Computed values

a-InGaZnO₄ (cooling rate 3 K/ps), O atom (bonded to 1 In, 1 Ga and 1 Zn; 3.10 Å from the defect) at an O vacancy holding one H (charge -1; as H on metal; the missing O was bonded to 2 In and 1 Zn; nearest metals In at 1.8 Å, In at 1.8 Å, Zn at 2.0 Å, Ga at 3.0 Å and Ga at 3.4 Å) / HSE06 on r2SCAN geometries (remark: such values missed their lab check; a learned potential made the glass; metals trap two of the electrons, and in HSE06 such forms are almost never as stable as charge +1) / quadrupole coupling C_Q of ¹⁷O 4.21 MHz